Calculated properties

[optB88-vdW//r²SCAN+rVV10] bare Ru(0001) slab, inhibitor layer of dichlorodimethylsilane (bound by SiMe2Cl2 → SiC2H5Cl2* + ½ H2), 1.57 nm² cell (remark: r2SCAN+rVV10 missed its lab check on layers' densities and losses; a denser layer of further products may form; a molecule has in effect broken): areal density at saturation (limit: no sites left, or further molecules bound more than 0.6 eV less strongly than the first) = 2.5 molecules per nm²
[HSE06-D3(BJ)//r²SCAN+rVV10] amorphous HfO2 with 6.7 OH/nm², inhibitor layer of trimethylamine (bound by NMe3 → NMe3*), 1.19 nm² cell (remark: r2SCAN+rVV10 missed its lab check on layers' densities and losses; one more molecule would fit; one patch of a glass that a learned potential made; this layer may not form): areal density at saturation (limit: no sites left, or further molecules bound more than 0.5 eV less strongly than the first) = 0.8 molecules per nm²
[HSE06-D3(BJ)//r²SCAN+rVV10] methylated amorphous SiO2 with 2.8 Si-CH3/nm² and 1.4 OH/nm² (model of SiOCH), inhibitor layer of HCOOH (bound by HCOOH + OH* → CHO2* + H2O), 1.45 nm² cell (remark: r2SCAN+rVV10 missed its lab check on layers' densities and losses; another form might fill its gaps; one patch of a glass that a learned potential made; the full layer is unfavourable at 200 °C and 100 Pa; the slab may have a lower form): areal density at saturation (limit: no sites left, or further molecules bound more than 0.5 eV less strongly than the first) = 1.4 molecules per nm²
[RPBE//r²SCAN+rVV10] bare C54-TiSi2(001), inhibitor layer of 3-hexyne (bound by hexyne → C6H9* + H*), 1.57 nm² cell (remark: r2SCAN+rVV10 missed its lab check on layers' densities and losses; the slab has a lower form): areal density at saturation (limit: no sites left, or further molecules bound more than 1.9 eV less strongly than the first) = 2.6 molecules per nm²
[optB88-vdW//r²SCAN+rVV10] clean (100) surface of TiN, inhibitor layer of isopropanol (bound by iPrOH → C3H7O* + ½ H2), 1.78 nm² cell (remark: r2SCAN+rVV10 missed its lab check on layers' densities and losses; its electronic state is in doubt): areal density at saturation (limit: no sites left, or further molecules bound more than 1.0 eV less strongly than the first) = 5.0 molecules per nm²
[rev-vdW-DF2//r²SCAN+rVV10] bare Cu(111) slab, inhibitor layer of diethyl sulfide (bound by Et2S → C4H9S* + ½ H2), 1.48 nm² cell (remark: r2SCAN+rVV10 missed its lab check on layers' densities and losses; the full layer is unfavourable at 200 °C and 100 Pa): areal density at saturation (limit: no sites left, or further molecules bound more than 0.5 eV less strongly than the first) = 2.7 molecules per nm²
[HSE06-D3(BJ)//r²SCAN+rVV10] a-Si3N4 (F: 4.3 nm⁻², NH: 4.3 nm⁻²), inhibitor layer of aniline (bound by aniline → C6H6N* + H*, opening a bond of the surface), 1.16 nm² cell (remark: r2SCAN+rVV10 missed its lab check on layers' densities and losses; one patch of a glass that a learned potential made; the slab has a lower form; this layer may not form): areal density at saturation (limit: no sites left, or further molecules bound more than 0.8 eV less strongly than the first) = 3.4 molecules per nm²
[optB88-vdW//r²SCAN+rVV10] amorphous Al2O3 with 7.2 OH/nm², inhibitor layer of butyltrihydroxysilane (bound by Si(nBu)(OH)3 + OH* → SiC4H11O3* + H2O), 1.11 nm² cell (remark: r2SCAN+rVV10 missed its lab check on layers' densities and losses; one patch of a glass that a learned potential made; sensitive to the site; the slab has a lower form): areal density at saturation (limit: no sites left, or further molecules bound more than 1.2 eV less strongly than the first) = 3.6 molecules per nm²
[optB88-vdW//r²SCAN+rVV10] bare Mo(110) slab, inhibitor layer of butanoic acid (bound by nPrCOOH → C4H7O* + O* + ½ H2), 1.54 nm² cell (remark: r2SCAN+rVV10 missed its lab check on layers' densities and losses; the first product reacted further): areal density at saturation (limit: no sites left, or further molecules bound more than 1.9 eV less strongly than the first) = 4.6 molecules per nm²
[r²SCAN+rVV10] bare W(110) slab, inhibitor layer of (diethylamino)trimethylsilane (bound by SiMe3(NEt2) → SiC7H18N* + ½ H2), 1.48 nm² cell (remark: this method missed its lab check on layers' densities and losses): areal density at saturation (limit: no sites left, or further molecules bound more than 0.9 eV less strongly than the first) = 2.0 molecules per nm²
[r²SCAN+rVV10] bare Pt(111) slab, inhibitor layer of trimethoxy(propyl)silane (bound by Si(nPr)(OMe)3 → SiC6H15O3* + ½ H2), 1.67 nm² cell (remark: this method missed its lab check on layers' densities and losses): areal density at saturation (limit: no sites left, or further molecules bound more than 0.5 eV less strongly than the first) = 1.8 molecules per nm²
[rev-vdW-DF2//r²SCAN+rVV10] bare Co(0001), inhibitor layer of bis(dimethylamino)dimethylsilane (bound by SiMe2(NMe2)2 → SiC6H17N2* + ½ H2), 1.47 nm² cell (remark: r2SCAN+rVV10 missed its lab check on layers' densities and losses; another form might fill its gaps): areal density at saturation (limit: no sites left, or further molecules bound more than 0.5 eV less strongly than the first) = 1.4 molecules per nm²